Calculated properties

formula; space group; system; experiment; theory; result
C8H6Te2; #14; -; -; HSE06+D3; calculated direct band gap 2.848 eV
Mg3ZnSTe3; #160; -; -; r2SCANh; "calculated direct band gap 2.492 eV; median of the energy distribution of optical transitions 6.143 eV"
W4S3Se5; Pm; +1.6% biaxial strain in the (001) plane, other dimensions held; -; rev-vdW-DF2; calculated direct band gap 1.279 eV
Pb2CoNbO6; #225; -; -; CAM-B3LYP; calculated direct band gap 6.411 eV
Sc2In3AlN6; #156; -; -; HSE03; calculated direct band gap 2.401 eV
CuAlS2; #194; -; CuAlS2 (chalcopyrite, I-42d): band gap 3.5 eV; vdW-DF; calculated direct band gap 1.844 eV
C10H10Cl6IN2P; #12; -; -; DFT-LDA; calculated direct band gap 1.719 eV
In5AlP5Sb; Pmm2; +1% uniaxial strain along [100]; -; r²SCAN; calculated direct band gap 0.622 eV
Mg2AlVO6; #146; -; -; WC; calculated direct band gap 2.152 eV
Sb2AsS2; C2/m; +2.25% biaxial strain in the (001) plane, other dimensions held; -; HSEsol; calculated direct band gap 0.765 eV
3R-WS2; R3m; -; smallest direct gap 2.06 eV (3R, 77 K, A exciton transition energy, exciton binding not added); M06-2X; calculated direct band gap 4.288 eV
K2SnF6; #225; -; -; HSE06@PBE; calculated direct band gap 7.928 eV